Simulation summary

At the DFT-r2SCAN level, monoclinic As8P8Te4 (space group P21/c, monoclinic) shows a net spin moment of 0.0 μB/atom.

At the r2SCAN+rVV10 level, trigonal Cr2S2BrCl (space group P3m1, trigonal) shows a net spin moment of 1.0 μB/atom.

According to DFT-r2SCAN, hexagonal Y5Tl3 (space group P63/mcm, hexagonal) has a net spin moment of 0.0 μB/atom.

According to DFT-r2SCAN, hexagonal Ba3Al5 (space group P63/mmc, hexagonal) has a net spin moment of 0.0 μB/atom.